First-principles data

formula & symmetry & theory & mean distance from the N site to its first shell of neighbours [Å] \\
\hline
CdN$_{4}$ & C2/m & DFT (PBEsol) & 1.534 \\
Li$_{2}$H$_{2}$NCl & Pm & DFT (PBE) & 1.036 \\